Calculated properties

- lanthanum rhodium phosphide (La2Rh4P3) in I-4m2, no. 119: DFT (r2SCAN) volume 17.9 Å^3/atom
- titanium niobium telluride (TiNbTe4) in P2/m, no. 10: r2SCAN+rVV10 volume 27.9 Å^3/atom
- Ba2Sr6Cu5Co3O24 in P2: r2SCAN+U volume 11.5 Å^3/atom
- CsGdSeS in P-6m2: r2SCAN+rVV10 volume 30.8 Å^3/atom
- rubidium nickel neptunium sulfide (Rb2Ni3NpS6) in Fmmm, no. 69: DFT (r2SCAN) volume 23.6 Å^3/atom
- Sr2AuGe in P4/mmm: DFT (r2SCAN) volume 27.9 Å^3/atom
- intermetallic BaSn2Bi in Cmcm, no. 63: r2SCAN+rVV10 volume 34.4 Å^3/atom
- chromium titanium sulfide (CrTi3S6) in P-31c, no. 163: DFT (r2SCAN) volume 17.7 Å^3/atom
- bismuth copper iridium oxide (BiCuIrO5) in P-1, no. 2: r2SCAN+U volume 11.9 Å^3/atom
- Cs2CaBr3Cl in Immm, no. 71: r2SCAN+rVV10 volume 38.5 Å^3/atom
- strontium manganese nitride (Sr3Mn2N4) in Pnna, no. 52: DFT (r2SCAN) volume 15.6 Å^3/atom
- Mg4Sc3Si8O24 in P2, no. 3: DFT (r2SCAN) volume 11.4 Å^3/atom